Calculated properties

| formula | space group | case | functional | remark | result |
|---|---|---|---|---|---|
| orthorhombic LaTaSe4 | Cmc2_1 | - | DFT-r2SCAN | - | formation energy -1.31 eV/atom |
| hexagonal Pt2Ge | P6_3/mmc | on the lattice of Ni2Ge | DFT-HSE06 | - | computed bandgap energy 0.00 eV |
| trigonal CaScLi2Ga2 | P-3m1 | +4.5% biaxial strain in the (0001) plane | DFT-PBEsol | without LO-TO splitting | highest Γ-point phonon frequency 351 cm^-1 |
| rhombohedral Hg2Zn3Se4Te | R3m | +1% biaxial strain in the (0001) plane | DFT-HSE06 | - | cell volume per atom 27.2 Å3/atom |
| rhombohedral Ge6SiC | R3m | +1% uniaxial strain along [0001], other dimensions held | DFT-PBEsol | - | DOS within ~0.2 eV of EF 0.091 states/eV per atom; total energy per atom referenced to zero strain 1.144 meV/atom; tension-positive uniaxial stress 1.842 GPa |
| In4TeSe2S | Pm | - | DFT (LDA) | - | electron band mass 0.08 m_e |
| BaSrPdAg | Amm2 | - | DFT (LDA) | - | DOS within ~0.2 eV of EF 0.509 states/eV per atom; avg. Fermi velocity vF 4.884 10⁵ m/s |
| GeSi3 | P2/m | -0.5% biaxial strain in the (010) plane | optB88-vdW | - | total energy per atom referenced to zero strain 0.645 meV/atom; ⟨σ∥⟩ (tension positive) -0.979 GPa |
| In5GaAs2Sb4 | P3m1 | - | PET-OMat-S (machine-learned potential) | without LO-TO splitting | highest Γ-point phonon frequency 220 cm^-1 |
| tetragonal MnOsSi4 | P4/mmm | - | TM | - | DOS within ~0.4 eV of EF 0.402 states/eV per atom |
| PtPd3 | Pmm2 | - | HSE12s | doubtful | DOS within ~0.2 eV of EF 0.879 states/eV per atom; avg. Fermi velocity vF 4.933 10⁵ m/s |
| tetragonal La6InAgZn4 | I4/mmm | +2.4% uniaxial strain along [001] | DFT-r2SCAN | - | DOS within ~0.4 eV of EF 0.921 states/eV per atom; total energy per atom referenced to zero strain 1.680 meV/atom; tension-positive uniaxial stress 0.797 GPa |